DFT (PBEsol) gives a neutral C interstitial in rock-salt TiC in Fm-3m (32-atom cell) a maximum host-atom displacement of 0.418 angstrom.

r2SCAN meta-GGA predicts that neutral H in an interstitial position in N2 Sr1 in I4/mmm, No. 139 (calculated in a cell of 24 atoms) has a maximum host-atom displacement of 0.138 angstrom.

DFT (PBEsol) predicts that a neutral O interstitial in tetragonal AgO (calculated in a cell of 32 atoms) has a maximum host-atom displacement of 0.886 angstrom.

DFT (PBE) gives a neutral O vacancy (site 2 of 5) in Ba2Sr2MoRuO8 in Amm2 (28-atom cell) a maximum host-atom displacement of 0.424 angstrom.